DFT results

[HSE06] tetragonal W5RuIr4(101) in P4/mmm, tetragonal, 10.9 Å slab: workfunction = 4.5 eV
[r²SCAN+D3(BJ)] orthorhombic Cs5Nb2S4Br9 in Immm, orthorhombic, point defect V_Br^{0} (site 3 of 3), cell size N_atoms = 40: net μ_spin per cell = 1 Bohr magnetons, maximum spin magnetic moment on a single atom = 0.725 Bohr magnetons
[HSE06+D3(BJ)] monoclinic TaMo2Se6 in Cm, monoclinic: theoretical bandgap = 0.0 eV
[HISS+SOC] monoclinic Y2IrNi(010) in P21/m, monoclinic, 4.1 Å slab: workfunction = 3.3 eV
[optB86b-vdW] trigonal ordered Sn0.0625Ge0.75Si0.1875 in P3m1, trigonal, point defect V_Ge^{0} (site 11 of 12), vs. pure elements, 64 atoms/cell (remark: doubtful: it includes the strain energy of another functional's geometry): energy of formation = 1.8 eV
[r²SCAN+SOC] tetragonal LaPdGeN(100) in P4/nmm, tetragonal, 3.9 Å slab: surface formation energy = 1.0 J/m2
[r2SCAN] Ta3Nb3Mo2 in R-3m: volume = 17 Å^3/atom
[PBEsol] Cu2SiS3, thin (010)-oriented layer, thickness t ≈ 11 Å (ordered-cell indices), Te substitution at the outermost S sites: average nearest-neighbor distance = 2.207 angstrom, separation of the outermost nuclei along the surface normal = 10.08 angstrom, minimum distance d_min from a substitution site to any atom in the rest of the slab = 2.482 angstrom